Simulation summary

[HSE06] (1 0 1) rubidium hexachlorotellurate surface [I4/m], d_slab = 11.8 Å: mean nearest-neighbour (NN) spacing = 2.734 Å, vertical distance between the film's topmost and bottommost nuclei = 8.967 Å, shortest interatomic distance = 2.516 Å
[r²SCAN] (0 1 0) Cu3BiS4 surface [Pmn2_1], d_slab = 13.0 Å: mean nearest-neighbour (NN) spacing = 2.284 Å, vertical distance between the film's topmost and bottommost nuclei = 11.51 Å, shortest interatomic distance = 2.175 Å
[r²SCAN] FeCo4Ni8 [C2/m], (100) surface, 11.7 Å film: mean nearest-neighbour (NN) spacing = 2.415 Å, vertical distance between the film's topmost and bottommost nuclei = 11.10 Å, shortest interatomic distance = 2.359 Å
[HSE06] CdPbO3 [R-3], (0001) surface, 10.0 Å film: mean nearest-neighbour (NN) spacing = 2.143 Å, vertical distance between the film's topmost and bottommost nuclei = 8.041 Å, shortest interatomic distance = 2.103 Å
[PBEsol] (0 0 1) ScAu2Si surface [Cmcm], d_slab = 6.9 Å: mean nearest-neighbour (NN) spacing = 2.544 Å, vertical distance between the film's topmost and bottommost nuclei = 5.552 Å, shortest interatomic distance = 2.388 Å
[rVV10] VPt3S2Se6 [Pm], two-dimensional (2D) nanosheet, 2 ML: mean nearest-neighbour (NN) spacing = 2.473 Å, thickness between the outermost atoms = 8.857 Å, avg. interlayer spacing = 5.560 Å
[HSE06] Ga5PAs4 [I-4m2], (100) surface, 4.0 Å film: mean nearest-neighbour (NN) spacing = 2.368 Å, vertical distance between the film's topmost and bottommost nuclei = 3.739 Å, shortest interatomic distance = 2.282 Å
[PBEsol] (0 0 1) La8PdSn2 surface [C2/m], d_slab = 12.9 Å: mean nearest-neighbour (NN) spacing = 3.086 Å, vertical distance between the film's topmost and bottommost nuclei = 11.85 Å, shortest interatomic distance = 2.792 Å
[PBEsol] (1 1 0) MnFe2PdNi2 surface [P4mm], d_slab = 5.5 Å: mean nearest-neighbour (NN) spacing = 2.446 Å, vertical distance between the film's topmost and bottommost nuclei = 4.161 Å, shortest interatomic distance = 2.367 Å
[r²SCAN] (1 1 0) Ba3LaAg4 surface [P4/mmm], d_slab = 13.9 Å: mean nearest-neighbour (NN) spacing = 3.300 Å, vertical distance between the film's topmost and bottommost nuclei = 11.87 Å, shortest interatomic distance = 3.061 Å
[PBEsol] Ag6Al, (101) film, about 9 Å thick ({771} on the underlying cubic axes), with Au for the outermost Ag: mean nearest-neighbour (NN) spacing = 2.703 Å, thickness between the outermost atoms = 7.863 Å, substituent–host nearest-neighbor distance in the film = 2.517 Å
[HSE06] (0 1 0) Mn2Ta2O7 surface [C2/m], d_slab = 8.9 Å (remark: not the ground state): mean nearest-neighbour (NN) spacing = 1.892 Å, vertical distance between the film's topmost and bottommost nuclei = 7.741 Å, shortest interatomic distance = 1.830 Å